The reaction OH* + tBuCOOH → O2CtBu* + H2O (tBuCOOH = pivalic acid) on amorphous SiO2 with 4.1 OH per nm² (1.45 nm² cell) was studied in r²SCAN+rVV10 (remark: one patch of a glass that a learned potential made; the slab has a lower form), where its Si-O distance of the bond formed in the reaction, in the product geometry equals 1.65 Å.